Calculated properties

Compound; Symmetry; System; Method; Remark; Result; lab value
K2Se5; C2/m; -; PBEsol; -; hole mass (harmonic mean over directions) 0.408 m_e; -
SrZrSO6; P312; -; LDA; doubtful; hole mass (harmonic mean over directions) 3.250 m_e; -
CsPo; Pbam; -; PBEsol; -; "hole mass (harmonic mean over directions) 0.445 m_e; shear modulus (Hill average) 8.27 GPa; Young's modulus (Hill average) 20.63 GPa; Poisson's ratio (Hill average) 0.247; longitudinal speed of sound in a polycrystal 1.969 km/s"; -
β-O; R-3m; -; rev-vdW-DF2; doubtful; hole mass (harmonic mean over directions) 4.303 m_e; -
C17H10N5O8Se4; P-1; -; rMS-RPBEl; -; hole mass (harmonic mean over directions) 2.247 m_e; -
Bi2Se3; Pccn; -; r2SCAN+D3(BJ); -; hole mass (harmonic mean over directions) 0.421 m_e; Bi2Se3 (R-3m): hole mass = 0.12 m_e
Tl2SnH5F; I4mm; -; SCAN; doubtful; hole mass (harmonic mean over directions) 0.946 m_e; -
Pb3Mg2S5; C2/m; keeping the Pb3Cd2S5 lattice; r2SCAN; -; hole mass (harmonic mean over directions) 0.287 m_e; -
CsHgN3O6; R3; (0001) biaxial strain, ε = -4.5%; PBEsol+D3(BJ); doubtful; hole mass (harmonic mean over directions) 1.228 m_e; -
LaInS2; R-3m; at a pressure of 1.5 GPa; PBEsol; -; hole mass (harmonic mean over directions) 0.332 m_e; -
Ca2CN2H2; P-3m1; keeping the Sr2CN2H2 lattice; rev-vdW-DF2; -; hole mass (harmonic mean over directions) 1.427 m_e; -
RbKZrCl6; I-4; -; HSE06; doubtful; hole mass (harmonic mean over directions) 2.533 m_e; -
C10H6B2F4N4; C2/m; at a pressure of 2 GPa; rVV10; doubtful; hole mass (harmonic mean over directions) 2.421 m_e; -
Zn7PbSe7Te; P3m1; -; PBEsol; doubtful: the gap is so narrow that the bands may be inverted; hole mass (harmonic mean over directions) 0.337 m_e; -
Ba3SrGe2O6; P-3m1; (10-10) biaxial strain, ε = -2%; rSCAN; -; hole mass (harmonic mean over directions) 1.111 m_e; -
Al7PAs4Sb2; R3m; -; PBEsol; doubtful: the gap is so narrow that the bands may be inverted; hole mass (harmonic mean over directions) 0.281 m_e; -
Bi2CN2O2; P63/mmc; -; PBEsol; -; "hole mass (harmonic mean over directions) 1.587 m_e; shear modulus (Hill average) 25.79 GPa; Young's modulus (Hill average) 71.55 GPa; elastic constant C11 141.6 GPa; elastic constant C12 75.65 GPa"; -
C5H12Cl2N4OZn; P-1; -; optB88-vdW+U; doubtful; hole mass (harmonic mean over directions) 4.620 m_e; -
Zn2MoO4; C2/c; -1.2% uniaxial strain parallel to [010]; r2SCAN; -; "hole mass (harmonic mean over directions) 0.368 m_e; energy relative to the unstrained cell 0.501 meV/atom; uniaxial stress, positive in tension -0.894 GPa"; -
Sb7O5F11; C2; at 2.5 GPa; PBEsol; doubtful; hole mass (harmonic mean over directions) 3.948 m_e; -
CH2ClI; Pna2_1; (001) biaxial strain, ε = +0.5%; LDA; -; hole mass (harmonic mean over directions) 2.958 m_e; -
ZnBr2; I-42d; -; PBEsol; -; hole mass (harmonic mean over directions) 0.855 m_e; -
SiAsS3; C2/m; -; r2SCAN+rVV10; -; "hole mass (harmonic mean over directions) 1.120 m_e; median energy of the optical transitions 4.455 eV"; -
NbSeSH; R3m; -3% uniaxial strain along [11-20]; r2SCAN+D3(BJ); -; "hole mass (harmonic mean over directions) 0.727 m_e; energy relative to the unstrained cell 9.794 meV/atom; uniaxial stress, positive in tension -6.816 GPa"; -